The (110) surface of Nb4N5 (space group I4/m) (19.3 Å film) was studied in PET-OMat-S (machine-learned potential), where its surface energy γ equals 1.9 J m-2. The (10-10) surface of LuAuIn (space group P-62m) (20.0 Å film) was studied in DFT-HSE06 (remark: doubtful: it includes the strain energy of another functional's geometry), where its surface energy γ equals 1.4 J m-2. Within PET-OMat-S (machine-learned potential), the (100) face of TiAl$_2$ (space group Pmmn, no. 59) (7.7-Å-thick slab) is found to have a surface energy γ of 1.4 J m-2. Within DFT-HSE06, the (110) face of Rb$_3$CoH$_6$ (space group Fm$\bar{3}$m, no. 225) (8.9-Å-thick slab) is found to have a surface energy γ of 0.4 J m-2. The (11-20) surface of Ge5S2Se2Te (space group R3m) (5.9 Å film) was studied in DFT (LDA) (remark: doubtful: it includes the strain energy of another functional's geometry), where its surface energy γ equals 0.5 J m-2. Within MACE-MPA-0 (machine-learned potential), the (001) surface of NaP (space group P212121) (15.1 Å film) is found to have a surface energy γ of 0.4 J m-2. Within AM05, the (001) surface of GeTe2 (space group C2/c) (11.5 Å film) (remark: doubtful: it includes the strain energy of another functional's geometry) is found to have a surface energy γ of 0.3 J m-2. The (110) face of Nb$_5$Mo$_4$Al (space group P4/mmm, no. 123) (4.6-Å-thick slab) was studied in HSE03 (remark: doubtful: it includes the strain energy of another functional's geometry), where its surface energy γ equals 2.6 J m-2.